Calculated properties

At the LDA on r2SCAN+rVV10 geometries level, a substrate-free Hf0.5Zr0.5O2 film with a thickness of 6 cation layers, cut parallel to the (001) plane of the polar Pca21 crystal (polar along c, alternating Hf/Zr cation planes, 26 Å² surface cell with 3 H2O added per face, faces named after the polarization direction as cut) (remark: not checked against measurements; the film left that phase as it relaxed, and what it became depends on the search; some molecules are loosely bound and turn easily; sensitive to the arrangement of H) shows an electron potential energy in vacuum outside the positive polar surface minus that outside the negative one of 0.87 eV.